Computed values

Formula & Symmetry & System & Method & Result \\
\hline
Rb$_{4}$RuO$_{4}$ & C2/m & - & HSE & highest spin moment of any atom 1.367 Bohr magnetons \\
InGaAl8As4P6 & Pm & -1.5% biaxial strain in the (001) plane & HSE & mean atomic volume 21 Å³ per atom \\
Mo$_{4}$SSe$_{3}$Te$_{4}$ & Cm & at 8 GPa & PBE0@PBE & calculated lowest direct band-gap energy E$_{dir}$ 1.988 eV \\
Cd$_{5}$Zn$_{2}$Se$_{7}$ & R3m & - & AM05 & directionally averaged hole effective mass (harmonic mean) 0.216 m₀ \\
LiNbO2 & P63/mmc & -3.6% uniaxial strain along [11-20] & TASK & directionally averaged hole effective mass (harmonic mean) 0.700 m₀ \\
Ga2Hf2O7 & C2/m & - & MACE-MPA-0 (machine-learned potential) & mean atomic volume 13 Å³ per atom \\
SnBr2 & Pnma & +1.5% uniaxial strain along [001] & r2SCAN+rVV10 & longest Sn bond length in the first coordination shell 3.716 Å; average lateral strain -0.529 % \\
Ti$_{3}$Mo$_{5}$ & P4/mmm & under biaxial strain of +2.4% in the (110) plane & r²SCAN & electronic DOS in a window of about ±0.2 eV centered on the Fermi energy 1.053 states/eV per atom; average in-plane stress (tensile positive) 4.879 GPa \\